Calculated properties

tetragonal ZnF₂
functional: HSE06@PBE
calculated energy band gap: 6.06 eV
expt.: band gap 7.0 eV

SiO₂ (Cc), -4.5% uniaxial strain along [100]
functional: HSE06@PBE
calculated energy band gap: 7.39 eV
expt.: unstrained SiO2 (phase not stated): band gap 9.0 eV (300 K)

Ni₇CoSi₄ (P3̄m1)
functional: WC
calculated energy band gap: 0.00 eV

SnLi₂F₆ (P3̄1m)
functional: PBE
calculated energy band gap: 5.06 eV

SiSSe (P3m1), on the lattice of GeSSe
functional: PBE+D3(BJ)
calculated energy band gap: 0.57 eV

Ti3VWC5 (R3m)
functional: SCAN
calculated energy band gap: 0.00 eV

cuprite (Cu₂O), +1.5% uniaxial strain along [110]
functional: GW (G₀W₀@PBE)
calculated energy band gap: 1.04 eV
expt.: unstrained Cu2O (Pn-3m): band gap 2.2 eV (0 K)

YbPd2Pb2 (I4/mmm), at 1.5 GPa
functional: PW91
calculated energy band gap: 0.00 eV

NbTaHfN₃ (I4mm)
functional: SCAN
calculated energy band gap: 0.00 eV

GeSnSSe (R3m)
functional: PBEsol
calculated energy band gap: 0.16 eV

SnGe (P63mc)
functional: B3PW91
calculated energy band gap: 0.42 eV

Ga₂CO (P3m1), -1.5% uniaxial strain along [11-20]
functional: r2SCAN
calculated energy band gap: 0.00 eV

antiperovskite Li₃OBr
functional: HSE06@PBE
calculated energy band gap: 6.00 eV

PbGeSSe (Amm2)
functional: LDA
calculated energy band gap: 0.39 eV

Ru₂Ti₄CN (P3̄m1), on the lattice of Ti4Mo2CN
functional: r2SCAN
calculated energy band gap: 0.00 eV

SnPbAu₄P₄ (Amm2), -2.25% biaxial strain in the (001) plane, other dimensions held
functional: r2SCAN
calculated energy band gap: 0.00 eV

ordered Hf₀.₅Zr₀.₅S₂ (P1̄)
functional: PBEsol
calculated energy band gap: 0.77 eV

10H-SiC (P3m1)
functional: PBE+D3(BJ)
calculated energy band gap: 2.02 eV
expt.: SiC (phase not stated): band gap 3.2 eV

NdFeO3 (Pm-3m), at 15 GPa
functional: PBEsol
remark: not the ground state
calculated energy band gap: 0.00 eV
expt.: NdFeO3 (orthorhombic, Pnma) at ambient pressure: optical gap 2.06 eV

Bi2O3 (Fdd2)
functional: HSE06@PBE
calculated energy band gap: 3.09 eV
expt.: Bi2O3 (β): band gap 2.75 eV (powder, particles about 150 nm)

FeMoB₂ (I4₁md)
functional: r2SCAN
calculated energy band gap: 0.00 eV

CrMnO₄, atomically thin sheet
functional: PBEsol
calculated energy band gap: 0.00 eV

Ti₂SrBaO₆ (P4mm)
functional: PBE0
calculated energy band gap: 4.02 eV
expt.: Ba0.5Sr0.5TiO3 (alloy, Pm-3m): optical gap 3.96 eV (film)

wurtzite ZnS, +2% biaxial strain in the (0001) plane
functional: GLLB-SC
calculated energy band gap: 3.38 eV
expt.: unstrained ZnS (2H, P63mc): band gap 3.91 eV (2 K, gap at Gamma)